Calculations on the adsorption system BH2OC(CH3)(CHC(CH3)(O)) on rhodium (100) with r²SCAN+rVV10//rev-vdW-DF2 (remark: the same calculation in rev-vdW-DF2 missed its lab check on binding energies; a lower, chelated state may have been missed; some starts fell apart, so it may be short-lived) yield a harmonic Gibbs free energy of adsorption at 10 Pa and 200 °C of -1.43 eV, a harmonic Gibbs free energy of adsorption at 10 Pa and 300 °C of -1.13 eV and a harmonic Gibbs free energy of adsorption at 10 Pa and 400 °C of -0.84 eV.

Calculations on SiF2I2 adsorbed on the (010) surface of NiSi with mixed Ni/Si termination (lattice parameters b < a < c) with optB88-vdW//rev-vdW-DF2 (remark: the same calculation in rev-vdW-DF2 missed its lab check on binding energies) yield a harmonic Gibbs free energy of adsorption at 10 Pa and 200 °C of 0.62 eV, a harmonic Gibbs free energy of adsorption at 10 Pa and 300 °C of 0.88 eV and a harmonic Gibbs free energy of adsorption at 10 Pa and 400 °C of 1.13 eV.

With optB88-vdW//rev-vdW-DF2, we obtain for NiCp(NO) adsorbed on Al-terminated Ni2Al3(10-11) (remark: the same calculation in rev-vdW-DF2 missed its lab check on binding energies; some starts fell apart, so it may be short-lived) a harmonic Gibbs free energy of adsorption at 10 Pa and 200 °C of -2.18 eV, a harmonic Gibbs free energy of adsorption at 10 Pa and 300 °C of -1.91 eV and a harmonic Gibbs free energy of adsorption at 10 Pa and 400 °C of -1.64 eV.

Calculations on Al(C2H5)Cl2 on Al-terminated NiAl(100) with RPBE//rev-vdW-DF2 (remark: the same calculation in rev-vdW-DF2 missed its lab check on binding energies) yield a harmonic Gibbs free energy of adsorption at 10 Pa and 200 °C of -0.34 eV, a harmonic Gibbs free energy of adsorption at 10 Pa and 300 °C of -0.07 eV and a harmonic Gibbs free energy of adsorption at 10 Pa and 400 °C of 0.20 eV.